Calculated properties

At the DFT-LDA level, MgZn<sub>2</sub>O<sub>3</sub> in Ama2, no. 40 (remark: doubtful: it includes the strain energy of another functional's geometry) shows a mixing energy relative to MgO and ZnO in the Pm-3n structure of -5.395 meV per atom.